DFT results

ZnMgKBO3Br2 (R3); MS1; energy of formation: -2.12 eV/atom
SnLiAs (R-3m); mBEEF; energy of formation: -0.40 eV/atom
V2Nb2C3 (R3m); HSE06 (remark: doubtful: it includes the strain energy of another functional's geometry); energy of formation: -0.56 eV/atom
BiMgCsBr6 (P312); r2SCAN; energy of formation: -1.54 eV/atom